According to r2SCAN meta-GGA, orthorhombic ordered Cd0.4Zn0.6S0.4Se0.6 in Imm2, No. 44 has a formation energy of -0.84 eV per atom.

According to r2SCAN meta-GGA, monoclinic Zr2RhGe in P21/m, No. 11 has a formation energy of -0.86 eV per atom.